DFT results

SCAN run on ordered GeSe0.5Te0.5 in No. 160, As_Te, 1/7 substitution (remark: doubtful: it includes the strain energy of another functional's geometry) finished: substitution energy = 0.57 eV
DFT (PBEsol) run on ScPtPdZn in I-4m2, neutral Pd-on-Sc antisite, 32-atom cell finished: density of states within about 0.4 eV of the Fermi level = 0.334 states/eV per atom
hybrid DFT (HSE06) run on MgZn5S5Se in No. 8, neutral v_Zn (site 1 of 5), 36-atom supercell, referenced to the pure elements (remark: doubtful: it includes the strain energy of another functional's geometry) finished: formation energy = 4.75 eV
DFT (r2SCAN) run on NaMgSb in No. 129, Cu_Mg, 1/8 substitution finished: calculated widest gap near the Fermi level = 1.299 eV, calculated gap between filled and empty levels = 0.000 eV
DFT (PBEsol) run on BaIrP in No. 198, C_P, 1/16 substitution finished: density of states within about 0.4 eV of the Fermi level = 0.350 states/eV per atom
PBEsol+DMFT run on MnCoGe in No. 194, (10-10) slab, film 3.5 angstroms in thickness finished: largest lasting moment of a d shell in the paramagnet = 3.349 μB, largest instantaneous moment of a d shell = 3.546 μB
DFT (PBEsol) run on RbSb2 in C2/m, (110) surface, 8.0 Å film finished: mean distance to the nearest neighbour = 3.083 Å, distance between the film's outermost nuclei = 7.720 Å, shortest distance between two atoms = 2.716 Å
MACE-MPA-0+D3(BJ) (machine-learned potential) run on CaSnAs2O8 in C2/m, neutral O vacancy (site 3 of 3), 48-atom cell, from the pure elements finished: formation energy = 3.16 eV
hybrid DFT (HSE06) run on Cd2Zn2SSe3 in No. 38, Hg_Cd, 1/8 substitution finished: calculated widest gap near the Fermi level = 1.700 eV, calculated gap between filled and empty levels = 1.700 eV
HSE12s run on BaBi3 in No. 221, (311) slab, film 4.6 angstroms in thickness (remark: doubtful) finished: work function = 2.85 eV
DFT (PBEsol) run on YCuSb2 in P4/nmm, (100) surface, 8.5 Å film finished: calculated band gap = 0.00 eV
MS-B86bl run on Nb2IrAl3 in No. 194 finished: formation energy = -0.64 eV/atom
r²SCAN+rVV10+SOC run on ScTiPd3Au4 in Cm (remark: doubtful: it includes the strain energy of another functional's geometry) finished: energy of mixing from Sc2Pd3Au4 and Ti2Pd3Au4 in the C2/m structure = 2.491 meV/atom
DFT (r2SCAN) run on stannite CZGSe in No. 121, Al_Zn, 1/4 substitution finished: substitution energy = 0.08 eV
PET-OMat-S (machine-learned potential) run on FeCo4Pd5 in Pmmm finished: bulk modulus = 151 GPa
hybrid DFT (HSE06) run on potassium niobium oxide in No. 6, Bi_Nb, 1/6 substitution (remark: doubtful: the cell isn't fully relaxed) finished: calculated widest gap near the Fermi level = 2.977 eV, calculated gap between filled and empty levels = 2.977 eV
GAM run on YCu2Al3 in No. 191, Hg_Al, 1/18 substitution finished: density of states within about 0.4 eV of the Fermi level = 0.263 states/eV per atom
PET-OMat-S (machine-learned potential) run on Sn3GeSi2 in No. 8 (remark: without LO-TO splitting) finished: highest zone-center phonon = 357 cm-1
DFT (LDA) run on Mg2BrI3 in Pm, neutral I vacancy (site 1 of 3), 24-atom cell finished: net spin moment of the cell = 1 μB, largest spin moment on one atom = 0.283 μB
DFT (r2SCAN) run on Mn2RuZnN in No. 123, neutral v_Ru, 40-atom supercell, referenced to the pure elements finished: formation energy = 0.13 eV
hybrid DFT (HSE06) run on YSc2O4 in No. 63, P_O (next to 2 Sc and 2 Y), 1/24 substitution finished: substitution energy = 5.17 eV
DFT (PBEsol) run on Hf2Ti4PdSb in No. 6 finished: density of states within about 0.4 eV of the Fermi level = 1.085 states/eV per atom, shear modulus (Hill average) = 60.58 GPa, Young's modulus (Hill average) = 157.7 GPa, highest zone-centre vibration of the computed cell = 309.9 cm⁻¹, energy of mixing from Ti6PdSb and Hf6PdSb in the Pm-3 structure = 19.58 meV/atom, Poisson's ratio (Hill average) = 0.302
rVV10 run on PdTaF6 in No. 12 finished: shear modulus (Hill average) = 9.65 GPa, Young's modulus (Hill average) = 25.52 GPa, Poisson's ratio (Hill average) = 0.322
hybrid DFT (HSE06) run on ordered AgTe0.5S0.5 in No. 36, (100) slab, film 6.7 angstroms in thickness finished: ionization potential = 5.23 eV
DFT (r2SCAN) run on Ba2Au2SnAs in No. 187, neutral v_Ba, calculated in a cell of 24 atoms finished: density of states within about 0.4 eV of the Fermi level = 0.496 states/eV per atom
r²SCAN+rVV10 run on Mg2TeCl2 in No. 166, Sb_Te, 14.3% Sb doping (remark: doubtful: the moment doesn't fit the electron count, so bands are partly filled on this k-mesh) finished: net spin moment of the cell = 0.556 μB, largest spin moment on one atom = 0.139 μB
DFT (r2SCAN) run on Mg2TiPd9 in P4/mmm, neutral Pd-on-Mg antisite, 48-atom cell finished: density of states within about 0.4 eV of the Fermi level = 0.790 states/eV per atom
N12 run on Ru5Rh in No. 187 finished: density of states within about 0.4 eV of the Fermi level = 0.942 states/eV per atom
DFT (r2SCAN) run on Co2PdCu3Sn2 in No. 69 finished: density of states within about 0.4 eV of the Fermi level = 0.408 states/eV per atom, spin polarisation near the Fermi level = -23.89 %, largest spin moment on one atom = 1.766 μB
PET-OMat-S+D3(BJ) (machine-learned potential) run on BeCdSi2P4 in I-4 finished: volume = 18.5 Å³/atom
DFT (r2SCAN) run on Hf4CuGa in No. 124 finished: lattice constant a = 6.607 Å, lattice constant c = 5.243 Å, density = 12.29 g/cm³, mean distance to the nearest neighbour = 2.732 Å, shortest distance between two atoms = 2.622 Å
DFT (PBEsol) run on MgPd7As2Te2 in No. 139, Ge_As, 1/4 substitution finished: density of states within about 0.4 eV of the Fermi level = 0.420 states/eV per atom